First-principles data

r²SCAN run on rhombohedral V3Mn2Al2 (space group R-3m) finished: fractional change in magnetic moment per fractional change in volume = 1.75, bulk modulus = 115 GPa
r²SCAN+rVV10 run on SbCl5 (space group P21/c) finished: formation energy from the elements = -0.91 eV/atom
HSE run on rhombohedral NaGdTeS (space group R3m) finished: calculated minimum direct energy gap = 1.90 eV, calculated fundamental gap including spin–orbit effects = 1.68 eV
r²SCAN run on hexagonal YHg3 (space group P63/mmc) finished: shortest Hg–Hg distance = 3.11 Å, NN Y–Hg separation = 3.13 Å
r²SCAN+U run on Li2Ti2(PO4)3 (space group Pbcn) finished: onset of opposite-spin states below the top of the valence band = 2.73 eV, absolute difference between majority- and minority-spin CBM energies = 1.28 eV
r²SCAN run on orthorhombic Rb2Pd3S4 (space group Fddd) finished: effective mass of holes in the b direction = 5.8 m₀, m_h* (∥ a) = 6.4 m₀, m_h* along c = 24 m₀
r²SCAN run on cubic AuGaSn (space group F-43m) finished: shear modulus = 13.8 GPa, Young's modulus (Y) = 39.2 GPa, Poisson's coefficient ν = 0.42, ρ_calc = 9.66 g cm⁻³, bulk modulus = 79.2 GPa, elastic anisotropy (universal index) = 0.03
r²SCAN+rVV10 run on C5H4O4N2 (space group P21) finished: average electron effective mass = 5.50 m₀